Simulation summary

tetragonal garnet CaGeO3 / TASK / computed excess of the least direct gap over the band gap in TASK 0.07 eV
MgTb2S4 (Fd-3m) / TASK (remark: 4f levels left out) / computed excess of the least direct gap over the band gap in TASK 0.00 eV
PS3 (C2) / TASK / computed excess of the least direct gap over the band gap in TASK 0.02 eV
P2S5 (P31m) / TASK / computed excess of the least direct gap over the band gap in TASK 0.26 eV